A surface As atom (bonded to 3 Ga, and to Al of the adsorbate; 0.2 Å below the adsorbate-free surface's top heavy atom) beside intact adsorbed AlMe2Cl on bare GaAs (110) substrate (at a coverage of 0.74/nm²) was studied in r2SCAN on r2SCAN+rVV10 geometries, where its Bader atomic charge q(As) in the electronic ground state equals -0.97 e and its net Bader charge of the core-ionized arsenic atom, core-hole charge included equals -0.93 e.

Within r²SCAN, Te on As's site next to a vacancy of In in CuAu-I ordered InGaAs2 (space group P-4m2) (In and Ga in alternate (001) planes (the real alloy is mostly random), charge -2) is found to have a q_Bader(As) for one atom 2.8 Å from the defect center of -0.54 e, an As Bader charge (mean of 2 atoms, 2.9 Å from defect centre) of -0.53 e, a Ga Bader charge (mean of 2 atoms, 3.3 Å from defect centre) of 0.65 e, a q_Bader(In) for one atom 3.4 Å from the defect center of 0.68 e, an In Bader charge (mean of 2 atoms, 4.2 Å from defect centre) of 0.68 e and a Ga Bader charge (mean of 2 atoms, 4.2 Å from defect centre) of 0.64 e.